Relaxed structures from a DFT study of the gas-phase protolysis MoHCp(CO)3 + HCl → MoHCl(CO)3 + CpH

They can include metastable forms and fragments. Learned potentials proposed many of the starting structures.

The products' complex (8 C, 1 Cl, 7 H, 1 Mo and 3 O atoms, singlet), relaxed in ωB97X-D3(BJ):
20
pbc="F F F"
Mo -0.055 -0.332 -0.729
C 0.396 -0.696 1.443
H 0.694 -1.681 1.803
C 1.247 0.36 1.015
H 2.335 0.282 1.032
C 0.499 1.682 1.139
H 0.57 2.129 2.152
C -0.882 1.115 0.833
H -1.767 1.736 0.681
C -0.957 -0.217 1.327
H -1.856 -0.777 1.584
C 1.777 -0.971 -1.444
O 2.795 -1.257 -1.849
C -1.747 0.282 -1.748
O -2.643 0.675 -2.317
C -0.733 -2.194 -0.533
O -1.121 -3.269 -0.457
H -0.143 -0.967 -2.323
Cl 0.767 1.675 -2.006
H 0.824 2.422 0.398
